Ga2Ti (Cmmm), -2.4% [010] uniaxial strain
functional: CHGNet 0.3.0 (machine-learned potential)
average volume per atom: 15.8 A^3/atom

hcp Hf
functional: DFT (r2SCAN)
electronic DOS in a window of about ±0.2 eV centered on the Fermi energy: 0.669 states/eV per atom
⟨vF⟩: 4.286 10⁵ m/s

AgCa2Ni4Sb3 (P-4m2)
functional: DFT-PBEsol
electronic DOS in a window of about ±0.2 eV centered on the Fermi energy: 0.536 states/eV per atom

Cd2SeTe (P-4m2)
functional: DFT (r2SCAN)
transverse sound velocity vt of the polycrystalline aggregate: 1.610 km/s
elastic Debye temperature θD: 169.9 K

CsCl-type RuTa, at a pressure of 3 GPa
functional: DFT-PBEsol
electronic DOS in a window of about ±0.2 eV centered on the Fermi energy: 1.514 states/eV per atom
⟨vF⟩: 3.529 10⁵ m/s

F6MoNaTl2 (Fm-3m)
functional: MS1
highest spin magnetic moment among all atomic sites: 2.568 μ_B

C3Si5 (P-4m2)
functional: GFN1-xTB (tight binding)
electronic DOS in a window of about ±0.2 eV centered on the Fermi energy: 0.406 states/eV per atom

AgS2Sb (Pnma), (010) biaxial strain, ε = +1%
functional: hybrid DFT (HSE06)
theoretical energy band gap: 1.95 eV
measured: unstrained AgS2Sb (phase not stated): band gap = 1.73 eV

Hf3SnSe7Te (P3m1), +2.4% biaxial strain in the (0001) plane
functional: r2SCAN+rVV10
E_strained − E_unstrained: 11.57 meV per atom
avg. in-plane stress (+ = tension): 2.877 GPa

LiFeSe2 (I-42d)
functional: DFT (LDA)
remark: not the ground state
electronic DOS in a window of about ±0.2 eV centered on the Fermi energy: 0.831 states/eV per atom
spin polarisation in the vicinity of the Fermi level: -10.70 %
highest spin magnetic moment among all atomic sites: 0.773 μ_B

Se5V2 (Pmmn)
functional: HSE06+D3(BJ)
theoretical energy band gap: 0.85 eV

MgY3Al2 (P4/mmm)
functional: hybrid DFT (HSE06)
remark: without LO-TO splitting
highest Γ-point phonon frequency: 235 cm^-1

Ru2WZn (P4/mmm)
functional: hybrid DFT (HSE06)
elastic Debye temperature θD: 397.3 K

F2O6PtS2 (P-3)
functional: rev-vdW-DF2
average volume per atom: 13.9 A^3/atom

Ba2Cu3P3 (Immm)
functional: DFT-PBEsol
heat of formation: -0.56 eV atom⁻¹

Al2In3PSb4 (Cm), strained +4.5% in shear between [010] and [001]
functional: hybrid DFT (HSE06)
theoretical smallest valence-to-conduction band gap at the same k-point: 0.787 eV
E_strained − E_unstrained: 4.964 meV per atom
σ_shear: 1.163 GPa